{"compound": "w-BN", "space_group": "P6₃mc", "system": "oxygen incorporated on the nitrogen sublattice, 1 out of 18", "method": "PBEsol", "lattice constant a [Å]": 2.548, "lattice constant c [Å]": 4.213, "mean distance from the doped site to its 4 nearest neighbours [Å]": 1.664, "change in volume per atom [%]": 0.608}
{"compound": "nickeline (AsNi)", "system": "neutral vacant arsenic site, cell size N_atoms = 32", "method": "PBE", "mean outward shift of the defect site's first shell of neighbours [Å]": 0.153, "largest shift of a host atom [Å]": 0.161}
{"compound": "β-Y2Si2O7", "space_group": "C2/m", "method": "PBE", "remark": "doubtful: it includes the strain energy of another functional's geometry", "energy of formation [eV/atom]": -3.19}
{"compound": "delta-NW", "space_group": "P6̄m2", "system": "molybdenum incorporated on the tungsten sublattice, 1 out of 18", "method": "PBE", "lattice constant a [Å]": 2.871, "lattice constant c [Å]": 2.899, "mean distance from the doped site to its 6 nearest neighbours [Å]": 2.238, "change in volume per atom [%]": -0.028}
{"compound": "GeS₄Sn", "space_group": "I4₁/a", "method": "PBE+D3(BJ)", "energy of formation [eV/atom]": -0.42}
{"compound": "AlO₄ScZn", "space_group": "R3m", "system": "neutral zinc self-interstitial, cell size N_atoms = 28", "method": "PBEsol", "largest shift of a host atom [Å]": 0.370}
{"compound": "δ′-NbN", "space_group": "P63/mmc", "system": "neutral Nb vacancy, 36-atom cell, N-rich", "method": "PET-MAD-S 1.6 (machine-learned potential)", "defect formation energy [eV]": -0.86}
{"compound": "Ag2NiSn", "space_group": "P4/nmm", "system": "neutral Ag vacancy (13-fold site), 32-atom cell", "method": "PBEsol", "mean outward shift of the defect site's first shell of neighbours [Å]": -0.048, "largest shift of a host atom [Å]": 0.089}
{"compound": "Cd₃Hg₂S₃Se₂", "space_group": "R3m", "system": "(112̄0) surface plane, 6.4 Å thick", "method": "PBE+D3(BJ)", "remark": "doubtful: it includes the strain energy of another functional's geometry", "surface energy [J/m2]": 0.47}
{"compound": "GaAlAs2", "space_group": "Cm", "system": "(010) surface, 10.0 Å film", "method": "PBE", "ionization energy [eV]": 5.31}
{"compound": "O₆PbSrTi₂", "space_group": "Pmm2", "system": "neutral oxygen self-interstitial, cell size N_atoms = 30", "method": "PBE", "largest shift of a host atom [Å]": 0.781}
{"compound": "NaAlAsI", "space_group": "Fmmm", "system": "(110) surface, 11.7 Å film", "method": "LDA", "remark": "doubtful: it includes the strain energy of another functional's geometry", "surface energy [J/m2]": 0.35}
{"compound": "TaNbCN", "space_group": "P3m1", "system": "neutral N interstitial, 36-atom cell", "method": "PBE", "density of states within about 0.4 eV of the Fermi level [states/eV per atom]": 0.391}
{"compound": "MnFePd3Ni3", "space_group": "Pmmm", "system": "Li substituting for Pd (next to 4 Mn, 4 Ni and 4 Pd), 8.33% Li", "method": "r2SCAN", "density of states within about 0.4 eV of the Fermi level [states/eV per atom]": 0.504, "spin polarisation near the Fermi level [%]": -46.26, "net spin moment of the cell [μB]": 40.97, "largest spin moment on one atom [μB]": 3.980}
{"compound": "HfZrN2Br2", "space_group": "Pmm2", "method": "r2SCANh", "calculated band gap [eV]": 3.02}
{"compound": "half-Heusler TiPtGe", "space_group": "F-43m", "system": "Au substituting for Pt, 1 in 8", "method": "LDA", "remark": "doubtful: it includes the strain energy of another functional's geometry", "substitution energy [eV]": 2.27}